Crystal; System; Method; Remark; Difference of the As 3d binding energy from that of gaseous AsH3 (the solid's counted from the valence band maximum of InAs, and the gas's from the vacuum level) [eV]
HfO2 on InAs(001) (In-term.); mean line of the regular As atoms inside the InAs in a stack; r2SCAN ΔSCF on HSE06 geometries; one small model of the interface; -8.55